Calculated properties

crystal, symmetry, case, method, remark, result
AuPdRhZr, Pmmm, -1.6% uniaxial strain along [010], r²SCAN, -, DOS within ~0.2 eV of E_F 0.180 states/eV per atom; Fermi-surface average of v_F 3.852 10⁵ m/s; E_strained − E_unstrained 2.347 meV/atom; σ_uniaxial (tensile > 0) -2.816 GPa
InNb6Mo, Pm-3, -, LDA, doubtful, DOS within ~0.2 eV of E_F 0.766 states/eV per atom
NiNb5, Cmmm, +1% biaxial strain in the (001) plane, r²SCAN, -, DOS within ~0.2 eV of E_F 0.972 states/eV per atom; E_strained − E_unstrained 2.941 meV/atom; average in-plane stress (tensile positive) 2.596 GPa
InB3As4, R3m, at 10 GPa, LDA, -, DOS within ~0.2 eV of E_F 0.194 states/eV per atom